Calculated properties

| Formula | Space group | Theory | Result |
|---|---|---|---|
| LaGaAl | P-6m2 | r²SCAN | 11 component of the elastic stiffness tensor in Voigt notation 159 GPa; 12 component of the elastic stiffness tensor in Voigt notation 38.5 GPa; 13 component of the elastic stiffness tensor in Voigt notation 33.9 GPa; 33 component of the elastic stiffness tensor in Voigt notation 103 GPa; 44 component of the elastic stiffness tensor in Voigt notation 55.1 GPa |
| MgBe$_2$Se$_3$ | Cc | r²SCAN | out-of-plane hole effective mass (⊥ ab) 0.38 m_e; m*$_h$,a 1.5 m_e; effective hole mass parallel to b 1.8 m_e |
| Cs$_2$LiAsI$_6$ | Fm$\bar{3}$m | r²SCAN+rVV10 shifted to the HSE06 gap | n$_∞$ 2.38; ion-clamped dielectric constant 5.68; optical constant n at 589 nm 2.73; direct absorption onset at α = 1 μm⁻¹ 2.49 eV; calculated energy difference ΔE (absorption onset minus band gap) 0.36 eV; direct absorption onset at α = 10 μm⁻¹ 2.62 eV |
| LaY2Cu2 | P4/mbm | r²SCAN | hyperbolic spectral bandwidth Δ(ħω) 0.00 eV; mean imaginary part of the interband dielectric function from 800 to 2500 nm 44 |
| Zr$_4$InC$_2$As | P$\bar{6}$m2 | r²SCAN | principal EFG component V$_{zz}$ at the In site -26.9 ×10²¹ V/m²; electric field gradient asymmetry η at the indium nucleus 0.00; abs(C$_Q$) for In 503 MHz; highest In NQR frequency 83.8 MHz; principal EFG component V$_{zz}$ at the C site 0.17 ×10²¹ V/m²; electric field gradient asymmetry η at the carbon nucleus 0.00 |
| TaPd$_4$Pt$_4$ | I4/mmm | r²SCAN | average Bader volume per Ta atom 11.6 Å³; average Bader volume per Pd atom 14.7 Å³; average Bader volume per Pt atom 16.7 Å³ |
| Ta$_2$Co$_3$P | P6$_3$/mmc | r²SCAN | Ta 5d partial density of states at the Fermi level per eV per Ta atom 0.90; Co 3d partial density of states at the Fermi level per eV per Co atom 0.65; P 3p partial density of states at the Fermi level per eV per P atom 0.11 |
| TeOF$_2$ | Pca2$_1$ | r²SCAN+rVV10 | ΔE$_{hull}$ 69 meV/atom; E$_{coh}$ per atom 3.58 eV/atom; crystal density 4.78 g cm⁻³; energy of formation including the spin-orbit interaction -1.782 eV/atom |
| Zr$_2$Pd$_3$In | P$\bar{3}$m1 | r²SCAN | shear modulus 35.7 GPa; Young's modulus 98.8 GPa; Poisson ratio (ν) 0.38; crystal density 9.33 g cm⁻³; bulk modulus B 139 GPa; universal anisotropy index (5G_V/G$_R$ + K$_V$/K$_R$ − 6) 0.62 |
| Ba2ThMg2Bi4 | C2/m | HSE06 | calculated minimum direct band gap 0.39 eV; calculated band gap with SOC 0.00 eV |
| BaTeF$_6$ | P2$_1$/c | r²SCAN shifted to the HSE06 gap | direct absorption onset at α = 1 μm⁻¹ 6.68 eV; calculated energy difference ΔE (absorption onset minus band gap) 0.02 eV; direct absorption onset at α = 10 μm⁻¹ 6.74 eV; direct absorption coefficient at 589 nm 0.00 per μm; ideal solar cell efficiency for a 0.5 μm thick absorber with direct absorption only 0.0 % |
| Mg2Al3 | R-3m | r²SCAN | Al 3p electron count per atom (filled states) 2.2; occupied Al 3p band centre relative to E$_F$ -3.95 eV |
| NaLi$_2$Cl$_3$ | I4/mmm | r²SCAN | Li–Cl nearest-neighbor distance 2.48 Å; Na–Cl nearest-neighbor distance 2.67 Å |
| LiTlS2 | Pna21 | r²SCAN | Tl 6s electron count per atom (filled states) 1.1; mean energy of the filled thallium 6s states measured from the valence band edge -5.99 eV; Tl 6p electron count per atom (filled states) 1.4; S 3p electron count per atom (filled states) 4.8; mean energy of the filled sulfur 3p states measured from the valence band edge -1.48 eV |
| AgCO$_2$N$_6$ | P2/c | r²SCAN | O–N nearest-neighbor distance 1.24 Å; N–N nearest-neighbor distance 1.29 Å; C–N nearest-neighbor distance 1.32 Å; Ag–N nearest-neighbor distance 2.21 Å |
| C$_{12}$H$_{17}$ClN$_3$O$_6$ | Fdd2 | r²SCAN+rVV10 | H–N nearest-neighbor distance 1.02 Å; C–H nearest-neighbor distance 1.08 Å; O–N nearest-neighbor distance 1.26 Å; C–N nearest-neighbor distance 1.34 Å; C–C nearest-neighbor distance 1.37 Å; O–Cl nearest-neighbor distance 1.44 Å |